| crystal | symmetry | method | spin polarisation of the current, negative for the minority spin [%] | lowest plasma frequency of any direction [eV] | highest plasma frequency of any direction [eV] | resistivity times mean free path [10⁻¹⁶ Ω m²] | resistivity times mean free path, along the best axis [10⁻¹⁶ Ω m²] | resistivity times mean free path, along the worst axis [10⁻¹⁶ Ω m²] |
|---|---|---|---|---|---|---|---|---|
| ZrCu | Pm-3m | r2SCAN | -41 | 4.60 | 4.60 | 12.8 | 12.8 | 12.8 |
| intermetallic Li$_{2}$In$_{3}$Sn$_{3}$ | I$\bar{4}$m2, no. 119 | r2SCAN | 0.00 | 3.39 | 3.80 | 28.5 | 26.2 | 34.7 |